With DFT (r2SCAN), we obtain for B_Mg in cubic ordered Mg0.125Zn0.875Se (space group #216) (ordered alloy) a nearest-neighbour B–Se distance, charge state +1 of 2.13 angstrom and an off-center displacement of B (charge state +1) of 0.01 angstrom.

With HSE06 on r2SCAN geometries, we obtain for a Ga atom (bonded to 4 O; 3.90 Å from the defect) at an O vacancy holding one H (charge +1; as H on metal; the missing O was bonded to 2 In and 2 Zn; nearest metals Zn at 2.0 Å, In at 2.1 Å, In at 2.1 Å, Ga at 3.7 Å and Ga at 3.7 Å) in amorphous InGaZnO_x (In/Ga/Zn molar ratio 5/1/6) (remark: such values missed their lab check; a learned potential made the glass; includes a lasting rearrangement of the glass) a NQCC C_Q for Ga-71 of -14.8 MHz.

Calculations on cubic AlAs (space group #216) (compressed along the [111] axis, cell otherwise free to relax) with DFT (r2SCAN) (remark: past the first instability in r2SCAN) yield a [1-10] lateral strain at a longitudinal compressive strain of 20% of 5.2 %, a [1-10] lateral strain at a longitudinal compressive strain of 22% of 5.8 %, a [1-10] lateral strain at a longitudinal compressive strain of 23.1% of 6.2 %, a [1-10] lateral strain at a longitudinal compressive strain of 24% of 6.5 %, a [1-10] lateral strain at a longitudinal compressive strain of 25% of 7.0 % and a [1-10] lateral strain at a longitudinal compressive strain of 26% of 7.4 %.

With DFT (r2SCAN), we obtain for an O atom (neighbours In at 2.17 Å (which has 5 O), In at 2.18 Å (6 O), In at 2.18 Å (5 O), In at 2.29 Å (6 O)) in non-crystalline In-Ga oxide of metal composition In:Ga = 2:1 (no defects, quench #7) (remark: not checked against measurements; a learned potential made the glass) an initial-state ΔBE(O 1s) vs. the O mean in the defect-free film of 0.38 eV.